beta-Si3N4 [P63/m], interstitial Pt, charge 0, atom: Pt with 9 N at 2.37 to 2.92 Å and 5 Si at 2.67 to 3.06 Å, part of the defect by PBEsol ΔSCF on r²SCAN geometries (remark: such values missed their lab check, which had only other elements; less sure, as charge may have moved towards the hole) => core-level Pt 4f binding-energy shift (relative to Pt on Si's site at charge 0) -3.83 eV
Σ17 (334)[1-10] symmetric tilt grain boundary in CsCl-type NiAl by PBEsol + Landauer transport (remark: the same calculation in r2SCAN missed its lab check on pure metals' clean boundaries) => specific resistance 0.579 fΩ m², mean electron reflection probability 38.4 %, Landauer conductance per area 0.6634 ×10¹⁵ S/m²
alpha-quartz SiO2 [P3221, #154], nitrogen-copper pair (N(O)–Cu(i)), q = -1, S = 1/2, approximately C1 symmetry by HSE06 (remark: this charge is never the stable one) => net spin on all the Cu atoms 0.30 electrons, net spin on all the N atoms 0.03 electrons, net spin on all the O atoms 0.41 electrons, net spin on all the Si atoms 0.26 electrons
amorphous oxide with a metal composition of In:Ga:Zn = 2:1:1, Ga atom (bonded to 4 O; 3.28 Å from the defect) at interstitial H (charge -1; as a hydroxyl; nearest metals In at 2.4 Å, In at 2.6 Å, Zn at 2.6 Å, In at 2.6 Å and In at 3.3 Å) by HSE06 on r²SCAN geometries (remark: such values missed their lab check; a learned potential made the glass; it may ionize in a larger cell; metals trap two of the electrons, and in HSE06 such forms are almost never as stable as charge +1) => quadrupole coupling C_Q of ⁷¹Ga 12.8 MHz
single Ru adatom on free-standing graphene containing a reconstructed V2(555-777) divacancy by HSE06+rVV10 on r²SCAN+rVV10 geometries (remark: the same calculation in r2SCAN+rVV10 missed its lab check) => binding energy (at its deepest site, against the free atom, positive if bound) 2.94 eV, energy relative to the free atom (at the transition state for passing through) 0.58 eV, energy relative to an adatom on the pristine sheet (at its deepest site) -1.58 eV, energy relative to an adatom on the pristine sheet (at the transition state for passing through) 1.94 eV
β-Ga2O3 [C2/m, #12], platinum interstitial migration, path: the lowest for long-range travel along one line, charge +2 by PBEsol (remark: not checked against measurements) => migration barrier 1.12 eV
Mo(NH3)(CO)2* → Mo(NH2)(CO)2* + H* on the Mo/N-terminated β-Mo2N(001) surface by optB88-vdW//rev-vdW-DF2 (remark: the same calculation in rev-vdW-DF2 missed its lab check; the surface itself rearranges) => activation barrier from the adsorbed reactant 1.05 eV
dissociation of adsorbed CF into C* and F* on Rh(211) by harmonic transition-state theory on r²SCAN+rVV10//rev-vdW-DF2 (remark: the same calculation in rev-vdW-DF2 missed its lab check on barriers; the slab's lower magnetic state isn't used) => log10 of the forward rate constant in s⁻¹ (200 °C) 6.1, log10 of the forward rate constant in s⁻¹ (300 °C) 7.4, log10 of the forward rate constant in s⁻¹ (400 °C) 8.2, log10 of the backward rate constant in s⁻¹ (300 °C, per site at unit coverages) -0.4
a shorted capacitor of polar (Pca21) ZrO2 (001) between Ru(0001) electrodes, 8 cation planes thick, hcp Ru strained to fit the film, abrupt single-domain model, polarization counted from cubic fluorite, planes counted from the interface that the polarization points away from by r²SCAN+rVV10 (remark: not checked against measurements; the electrode is strained by up to 5.5%) => mean cation Bader charge in cation plane 7 2.68 e, mean cation Bader charge in cation plane 8 2.43 e
rhombohedral LaAlO3, lanthanum monovacancy (VLa), lowest formation energy configuration for each q by HSE06 (remark: rough, as the host's stress is far from linear; not checked against measurements) => relaxation volume (charge -1, Fermi level at the valence band top) 0.1 Å³, relaxation volume (charge -1, Fermi level at the conduction band bottom) 1.5 Å³
gas-phase reaction MoCl5(py) → MoCl5 + pyridine, py: pyridine by a collision-limit estimate on CCSD(T)//PBE0-D3(BJ) (remark: not checked against measurements) => log10 of an upper bound on the high-pressure rate constant in s⁻¹ (200 °C) 6.2, log10 of an upper bound on the high-pressure rate constant in s⁻¹ (300 °C) 8.4, log10 of an upper bound on the high-pressure rate constant in s⁻¹ (400 °C) 9.9
pristine Mo(110), C atom (in C4H10Ga; bonded to 3 H and C; C-C 1.53 Å) of reacted GaEt3 (split into C4H10Ga (on Mo) and C2H5 (on Mo)), at a coverage of 0.89/nm² by PBEsol ΔSCF on r²SCAN+rVV10 geometries (remark: not checked against measurements; other products may be lower; a charge-transfer final state, so the main line may lie higher) => core-level C 1s binding-energy shift (relative to C bonded to 3 H and C in gaseous GaEt3, after adding the adsorbate-free surface's work function) -0.93 eV
gas-phase reaction Al(N(CH3)2)2(dmap) → AlH(N(CH3)2)(dmap) + CH3NCH2, dmap: 1-dimethylamino-2-propoxide by CCSD(T)//PBE0-D3(BJ) (remark: the same calculation in ωB97M-V missed its lab check on main-group barriers) => activation enthalpy at 298 K (one step) 215.8 kJ/mol
sapphire (Al2O3), gadolinium replacing aluminum (GdAl), uncharged defects, concentration 1×10^20 cm^-3 by HSE06 (partly with r²SCAN force constants) + T-matrix and Boltzmann transport (remark: the same calculation in r2SCAN missed its lab check) => mean phonon-defect scattering rate from the mass change alone (2 THz) 2.7 ns⁻¹, mean phonon-defect scattering rate from the mass change alone (3 THz) 34 ns⁻¹, mean phonon-defect scattering rate from the mass change alone (4 THz) 410 ns⁻¹, mean phonon-defect scattering rate from the mass change alone (6 THz) 97 ns⁻¹, mean phonon-defect scattering rate from the mass change alone (8 THz) 71 ns⁻¹, mean phonon-defect scattering rate from the mass change alone (12 THz) 42 ns⁻¹
SOCl2 adsorbed on TiN(111), with a full layer of NH in the places of the next N, coverage 1.08 per nm², reacted: split into SOCl (on Ti) and Cl (on Ti), 1 S-Cl bond opened by r²SCAN+rVV10 (remark: not checked against measurements; an idealized termination; other products may be lower) => reactive adsorption energy from the gas (negative if exothermic) -1.93 eV
diamond cubic Si, aluminum-vacancy pair (AlSi–VSi), paramagnetic S = 1/2 center, net charge -2, roughly C2h geometry by HSE06 => net spin on all the Al atoms 0.02 electrons, net spin on all the Si atoms 0.98 electrons